DFT (PBEsol) gives the (110) monoclinic SrSnS2 surface (space group P21/m) (8.8 Å thick) a theoretical energy gap of 0.80 eV.